Simulation summary

breithauptite (nickel antimonide) [P6$_3$/mmc], r2SCAN structure by LAK + Boltzmann transport with a constant mean free path (remark: not checked against measurements) -> transverse orbital magnetoresistance Δρ/ρ (averaged over three axes, with field times mean free path at 100 T nm) 0.75 %, transverse orbital magnetoresistance Δρ/ρ (averaged over three axes, with field times mean free path at 1000 T nm) 24 %, longitudinal orbital magnetoresistance Δρ/ρ (averaged over three axes, with field times mean free path at 100 T nm) 0.50 %, longitudinal orbital magnetoresistance Δρ/ρ (averaged over three axes, with field times mean free path at 1000 T nm) 9.8 %
AlB2-type scandium diboride [P6/mmm], r2SCAN structure by r²SCAN + Boltzmann transport with a constant mean free path (remark: not checked against measurements) -> transverse orbital magnetoresistance Δρ/ρ (averaged over three axes, with field times mean free path at 100 T nm) 0.32 %, transverse orbital magnetoresistance Δρ/ρ (averaged over three axes, with field times mean free path at 1000 T nm) 17 %, longitudinal orbital magnetoresistance Δρ/ρ (averaged over three axes, with field times mean free path at 100 T nm) 0.10 %, longitudinal orbital magnetoresistance Δρ/ρ (averaged over three axes, with field times mean free path at 1000 T nm) 6.4 %
YCoGe2 [Cmcm], r2SCAN structure, axes c < a < b by LAK + Boltzmann transport with a constant mean free path (remark: not checked against measurements) -> transverse orbital magnetoresistance Δρ/ρ (averaged over three axes, with field times mean free path at 100 T nm) 1.4 %, transverse orbital magnetoresistance Δρ/ρ (averaged over three axes, with field times mean free path at 1000 T nm) 36 %, longitudinal orbital magnetoresistance Δρ/ρ (averaged over three axes, with field times mean free path at 100 T nm) 0.72 %, longitudinal orbital magnetoresistance Δρ/ρ (averaged over three axes, with field times mean free path at 1000 T nm) 18 %
YNi$_2$Si$_2$ [I4/mmm], r2SCAN structure by HSE06 + Boltzmann transport with a constant mean free path (remark: not checked against measurements) -> transverse orbital magnetoresistance Δρ/ρ (averaged over three axes, with field times mean free path at 100 T nm) 0.88 %, transverse orbital magnetoresistance Δρ/ρ (averaged over three axes, with field times mean free path at 1000 T nm) 21 %, longitudinal orbital magnetoresistance Δρ/ρ (averaged over three axes, with field times mean free path at 100 T nm) 0.45 %, longitudinal orbital magnetoresistance Δρ/ρ (averaged over three axes, with field times mean free path at 1000 T nm) 11 %
ScRu$_3$C [Pm$\bar{3}$m], r2SCAN structure by r²SCAN + Boltzmann transport with a constant mean free path (remark: not checked against measurements) -> transverse orbital magnetoresistance Δρ/ρ (averaged over three axes, with field times mean free path at 100 T nm) 0.55 %, transverse orbital magnetoresistance Δρ/ρ (averaged over three axes, with field times mean free path at 1000 T nm) 27 %, longitudinal orbital magnetoresistance Δρ/ρ (averaged over three axes, with field times mean free path at 100 T nm) 0.062 %, longitudinal orbital magnetoresistance Δρ/ρ (averaged over three axes, with field times mean free path at 1000 T nm) 0.97 %
TaBe$_3$ [R$\bar{3}$m], r2SCAN structure by LAK + Boltzmann transport with a constant mean free path (remark: not checked against measurements) -> transverse orbital magnetoresistance Δρ/ρ (averaged over three axes, with field times mean free path at 100 T nm) 1.7 %, transverse orbital magnetoresistance Δρ/ρ (averaged over three axes, with field times mean free path at 1000 T nm) 54 %, longitudinal orbital magnetoresistance Δρ/ρ (averaged over three axes, with field times mean free path at 100 T nm) 0.97 %, longitudinal orbital magnetoresistance Δρ/ρ (averaged over three axes, with field times mean free path at 1000 T nm) 26 %
Lu$_3$Ir$_3$Ga$_8$ [Immm], r2SCAN structure, axes a < b < c by LAK + Boltzmann transport with a constant mean free path (remark: not checked against measurements) -> transverse orbital magnetoresistance Δρ/ρ (averaged over three axes, with field times mean free path at 100 T nm) 3.6 %, transverse orbital magnetoresistance Δρ/ρ (averaged over three axes, with field times mean free path at 1000 T nm) 91 %, longitudinal orbital magnetoresistance Δρ/ρ (averaged over three axes, with field times mean free path at 100 T nm) 1.7 %, longitudinal orbital magnetoresistance Δρ/ρ (averaged over three axes, with field times mean free path at 1000 T nm) 27 %
HfBi2 [Pnnm], r2SCAN structure, axes c < a < b by r²SCAN + Boltzmann transport with a constant mean free path (remark: not checked against measurements; without dispersion, so weakly bound layers or chains may lie too far apart) -> transverse orbital magnetoresistance Δρ/ρ (averaged over three axes, with field times mean free path at 100 T nm) 5.6 %, transverse orbital magnetoresistance Δρ/ρ (averaged over three axes, with field times mean free path at 1000 T nm) 130 %, longitudinal orbital magnetoresistance Δρ/ρ (averaged over three axes, with field times mean free path at 100 T nm) 1.5 %, longitudinal orbital magnetoresistance Δρ/ρ (averaged over three axes, with field times mean free path at 1000 T nm) 13 %
TaNi$_3$ [P2$_1$/m], r2SCAN structure, axes a < b < c by r²SCAN+SOC + Boltzmann transport with a constant mean free path (remark: not checked against measurements) -> transverse orbital magnetoresistance Δρ/ρ (averaged over three axes, with field times mean free path at 100 T nm) 1.2 %, transverse orbital magnetoresistance Δρ/ρ (averaged over three axes, with field times mean free path at 1000 T nm) 43 %, longitudinal orbital magnetoresistance Δρ/ρ (averaged over three axes, with field times mean free path at 100 T nm) 0.47 %, longitudinal orbital magnetoresistance Δρ/ρ (averaged over three axes, with field times mean free path at 1000 T nm) 14 %
Sr$_2$Rh$_5$B$_4$ [Fmmm], r2SCAN structure, axes a < b < c by r²SCAN + Boltzmann transport with a constant mean free path (remark: not checked against measurements) -> transverse orbital magnetoresistance Δρ/ρ (averaged over three axes, with field times mean free path at 100 T nm) 1.6 %, transverse orbital magnetoresistance Δρ/ρ (averaged over three axes, with field times mean free path at 1000 T nm) 43 %, longitudinal orbital magnetoresistance Δρ/ρ (averaged over three axes, with field times mean free path at 100 T nm) 0.68 %, longitudinal orbital magnetoresistance Δρ/ρ (averaged over three axes, with field times mean free path at 1000 T nm) 18 %
Al2CuMg [Cmcm], r2SCAN structure, axes a < c < b by PBEsol + Boltzmann transport with a constant mean free path (remark: not checked against measurements) -> transverse orbital magnetoresistance Δρ/ρ (averaged over three axes, with field times mean free path at 100 T nm) 2.1 %, transverse orbital magnetoresistance Δρ/ρ (averaged over three axes, with field times mean free path at 1000 T nm) 38 %, longitudinal orbital magnetoresistance Δρ/ρ (averaged over three axes, with field times mean free path at 100 T nm) 1.2 %, longitudinal orbital magnetoresistance Δρ/ρ (averaged over three axes, with field times mean free path at 1000 T nm) 20 %
LiMgAuSn [F$\bar{4}$3m], r2SCAN structure by PBEsol + Boltzmann transport with a constant mean free path (remark: not checked against measurements; the lattice has imaginary phonons at 295 K in one or more functionals) -> transverse orbital magnetoresistance Δρ/ρ (averaged over three axes, with field times mean free path at 100 T nm) 2.4 %, transverse orbital magnetoresistance Δρ/ρ (averaged over three axes, with field times mean free path at 1000 T nm) 66 %, longitudinal orbital magnetoresistance Δρ/ρ (averaged over three axes, with field times mean free path at 100 T nm) 2.4 %, longitudinal orbital magnetoresistance Δρ/ρ (averaged over three axes, with field times mean free path at 1000 T nm) 29 %
RhP3 [Im-3], r2SCAN structure by HSE06 + Boltzmann transport with a constant mean free path (remark: not checked against measurements; its Fermi surface is small, so slight doping could change this greatly) -> transverse orbital magnetoresistance Δρ/ρ (averaged over three axes, with field times mean free path at 100 T nm) 3.9 %, transverse orbital magnetoresistance Δρ/ρ (averaged over three axes, with field times mean free path at 1000 T nm) 240 %, longitudinal orbital magnetoresistance Δρ/ρ (averaged over three axes, with field times mean free path at 100 T nm) 0.24 %, longitudinal orbital magnetoresistance Δρ/ρ (averaged over three axes, with field times mean free path at 1000 T nm) 3.1 %
Cu3Au-type VIr$_3$, r2SCAN structure by r²SCAN + Boltzmann transport with a constant mean free path (remark: not checked against measurements) -> transverse orbital magnetoresistance Δρ/ρ (averaged over three axes, with field times mean free path at 100 T nm) 0.57 %, transverse orbital magnetoresistance Δρ/ρ (averaged over three axes, with field times mean free path at 1000 T nm) 25 %, longitudinal orbital magnetoresistance Δρ/ρ (averaged over three axes, with field times mean free path at 100 T nm) 0.098 %, longitudinal orbital magnetoresistance Δρ/ρ (averaged over three axes, with field times mean free path at 1000 T nm) 2.5 %
YCu [Pm$\bar{3}$m], r2SCAN structure by r²SCAN+SOC + Boltzmann transport with a constant mean free path (remark: not checked against measurements) -> transverse orbital magnetoresistance Δρ/ρ (averaged over three axes, with field times mean free path at 100 T nm) 0.32 %, transverse orbital magnetoresistance Δρ/ρ (averaged over three axes, with field times mean free path at 1000 T nm) 16 %, longitudinal orbital magnetoresistance Δρ/ρ (averaged over three axes, with field times mean free path at 100 T nm) 0.055 %, longitudinal orbital magnetoresistance Δρ/ρ (averaged over three axes, with field times mean free path at 1000 T nm) 1.6 %
YB2C2 [P4/mbm], r2SCAN structure by LAK + Boltzmann transport with a constant mean free path (remark: not checked against measurements) -> transverse orbital magnetoresistance Δρ/ρ (averaged over three axes, with field times mean free path at 100 T nm) 0.52 %, transverse orbital magnetoresistance Δρ/ρ (averaged over three axes, with field times mean free path at 1000 T nm) 18 %, longitudinal orbital magnetoresistance Δρ/ρ (averaged over three axes, with field times mean free path at 100 T nm) 0.21 %, longitudinal orbital magnetoresistance Δρ/ρ (averaged over three axes, with field times mean free path at 1000 T nm) 8.0 %
Hf$_5$Sn$_4$ [P6$_3$/mcm], r2SCAN structure by HSE06 + Boltzmann transport with a constant mean free path (remark: not checked against measurements) -> transverse orbital magnetoresistance Δρ/ρ (averaged over three axes, with field times mean free path at 100 T nm) 4.6 %, transverse orbital magnetoresistance Δρ/ρ (averaged over three axes, with field times mean free path at 1000 T nm) 90 %, longitudinal orbital magnetoresistance Δρ/ρ (averaged over three axes, with field times mean free path at 100 T nm) 2.1 %, longitudinal orbital magnetoresistance Δρ/ρ (averaged over three axes, with field times mean free path at 1000 T nm) 26 %
HfIr$_3$B$_4$ [P6$_3$/m], r2SCAN structure by PBEsol + Boltzmann transport with a constant mean free path (remark: not checked against measurements) -> transverse orbital magnetoresistance Δρ/ρ (averaged over three axes, with field times mean free path at 100 T nm) 0.77 %, transverse orbital magnetoresistance Δρ/ρ (averaged over three axes, with field times mean free path at 1000 T nm) 29 %, longitudinal orbital magnetoresistance Δρ/ρ (averaged over three axes, with field times mean free path at 100 T nm) 0.49 %, longitudinal orbital magnetoresistance Δρ/ρ (averaged over three axes, with field times mean free path at 1000 T nm) 19 %
LaPd$_2$Sb$_2$ [P4/nmm], r2SCAN structure by r²SCAN+SOC + Boltzmann transport with a constant mean free path (remark: not checked against measurements) -> transverse orbital magnetoresistance Δρ/ρ (averaged over three axes, with field times mean free path at 100 T nm) 4.1 %, transverse orbital magnetoresistance Δρ/ρ (averaged over three axes, with field times mean free path at 1000 T nm) 92 %, longitudinal orbital magnetoresistance Δρ/ρ (averaged over three axes, with field times mean free path at 100 T nm) 1.4 %, longitudinal orbital magnetoresistance Δρ/ρ (averaged over three axes, with field times mean free path at 1000 T nm) 18 %
LuPtSn [P$\bar{6}$2m], r2SCAN structure by LAK + Boltzmann transport with a constant mean free path (remark: not checked against measurements) -> transverse orbital magnetoresistance Δρ/ρ (averaged over three axes, with field times mean free path at 100 T nm) 0.30 %, transverse orbital magnetoresistance Δρ/ρ (averaged over three axes, with field times mean free path at 1000 T nm) 13 %, longitudinal orbital magnetoresistance Δρ/ρ (averaged over three axes, with field times mean free path at 100 T nm) 0.10 %, longitudinal orbital magnetoresistance Δρ/ρ (averaged over three axes, with field times mean free path at 1000 T nm) 3.4 %
CaPtSi [Pnma], r2SCAN structure, axes b < a < c by r²SCAN+SOC + Boltzmann transport with a constant mean free path (remark: not checked against measurements) -> transverse orbital magnetoresistance Δρ/ρ (averaged over three axes, with field times mean free path at 100 T nm) 2.2 %, transverse orbital magnetoresistance Δρ/ρ (averaged over three axes, with field times mean free path at 1000 T nm) 49 %, longitudinal orbital magnetoresistance Δρ/ρ (averaged over three axes, with field times mean free path at 100 T nm) 0.53 %, longitudinal orbital magnetoresistance Δρ/ρ (averaged over three axes, with field times mean free path at 1000 T nm) 14 %
fcc Ir [Fm-3m], r2SCAN structure by PBEsol + Boltzmann transport with a constant mean free path (remark: not checked against measurements) -> transverse orbital magnetoresistance Δρ/ρ (averaged over three axes, with field times mean free path at 100 T nm) 0.44 %, transverse orbital magnetoresistance Δρ/ρ (averaged over three axes, with field times mean free path at 1000 T nm) 15 %, longitudinal orbital magnetoresistance Δρ/ρ (averaged over three axes, with field times mean free path at 100 T nm) 0.14 %, longitudinal orbital magnetoresistance Δρ/ρ (averaged over three axes, with field times mean free path at 1000 T nm) 5.8 %
hcp Cd [P63/mmc], r2SCAN structure by PBEsol + Boltzmann transport with a constant mean free path (remark: not checked against measurements) -> transverse orbital magnetoresistance Δρ/ρ (averaged over three axes, with field times mean free path at 100 T nm) 1.8 %, transverse orbital magnetoresistance Δρ/ρ (averaged over three axes, with field times mean free path at 1000 T nm) 37 %, longitudinal orbital magnetoresistance Δρ/ρ (averaged over three axes, with field times mean free path at 100 T nm) 0.52 %, longitudinal orbital magnetoresistance Δρ/ρ (averaged over three axes, with field times mean free path at 1000 T nm) 12 %
filled skutterudite LaRu$_4$Sb$_{12}$, r2SCAN structure by r²SCAN+SOC + Boltzmann transport with a constant mean free path (remark: not checked against measurements) -> transverse orbital magnetoresistance Δρ/ρ (averaged over three axes, with field times mean free path at 100 T nm) 2.1 %, transverse orbital magnetoresistance Δρ/ρ (averaged over three axes, with field times mean free path at 1000 T nm) 66 %, longitudinal orbital magnetoresistance Δρ/ρ (averaged over three axes, with field times mean free path at 100 T nm) 1.4 %, longitudinal orbital magnetoresistance Δρ/ρ (averaged over three axes, with field times mean free path at 1000 T nm) 27 %